[r2SCAN] tetragonal Zr2FeH5 in P4/ncc, no. 130: mean Bader atomic volume of zirconium = 13.5 Å^3, mean Bader atomic volume of iron = 13.1 Å^3, mean Bader atomic volume of hydrogen = 5.5 Å^3
[r2SCAN] cubic MgAuGa in F-43m, no. 216: mean Bader atomic volume of magnesium = 6.4 Å^3, mean Bader atomic volume of gold = 33.0 Å^3, mean Bader atomic volume of gallium = 20.1 Å^3
[r2SCAN] orthorhombic V12Pt3Ga in Pmmm, no. 47: mean Bader atomic volume of vanadium = 11.2 Å^3, mean Bader atomic volume of platinum = 22.5 Å^3, mean Bader atomic volume of gallium = 17.4 Å^3
[r2SCAN+U] monoclinic CeCoPa2O8 in P2/m, no. 10: mean Bader atomic volume of cerium = 14.6 Å^3, mean Bader atomic volume of cobalt = 10.2 Å^3, mean Bader atomic volume of protactinium = 14.9 Å^3, mean Bader atomic volume of oxygen = 12.2 Å^3
[r2SCAN] cubic Mn2IrSi in F-43m, no. 216: mean Bader atomic volume of manganese = 10.4 Å^3, mean Bader atomic volume of iridium = 19.7 Å^3, mean Bader atomic volume of silicon = 12.6 Å^3
[r2SCAN] WRu3 in I4/mmm: mean Bader atomic volume of tungsten = 13.3 Å^3, mean Bader atomic volume of ruthenium = 14.4 Å^3
[r2SCAN] orthorhombic Y3Zn3Ga2 in Cmcm, no. 63: mean Bader atomic volume of yttrium = 17.3 Å^3, mean Bader atomic volume of zinc = 22.2 Å^3, mean Bader atomic volume of gallium = 23.7 Å^3
[r2SCAN] monoclinic BaNiAu11 in C2/m, no. 12: mean Bader atomic volume of barium = 22.9 Å^3, mean Bader atomic volume of nickel = 11.7 Å^3, mean Bader atomic volume of gold = 19.5 Å^3
[r2SCAN] tetragonal Mn2Ni in I4_1/amd, no. 141: mean Bader atomic volume of manganese = 12.1 Å^3, mean Bader atomic volume of nickel = 13.7 Å^3
[r2SCAN] hexagonal Ta6CoAs2 in P-62m, no. 189: mean Bader atomic volume of tantalum = 15.7 Å^3, mean Bader atomic volume of cobalt = 14.4 Å^3, mean Bader atomic volume of arsenic = 19.3 Å^3
[r2SCAN] hexagonal Y4SnN3 in P6_3/mmc, no. 194: mean Bader atomic volume of yttrium = 14.3 Å^3, mean Bader atomic volume of tin = 34.5 Å^3, mean Bader atomic volume of nitrogen = 16.5 Å^3
[r2SCAN+rVV10] rhombohedral Cs3Pm3PaS8 in R-3m, no. 166: mean Bader atomic volume of cesium = 37.2 Å^3, mean Bader atomic volume of promethium = 18.7 Å^3, mean Bader atomic volume of protactinium = 20.3 Å^3, mean Bader atomic volume of sulfur = 34.1 Å^3